First-principles data

With r²SCAN, we obtain for Au3 Pd3 Sn2 [Pmm2, No. 25] (at 12 GPa) a volume of 16 Å³ per atom.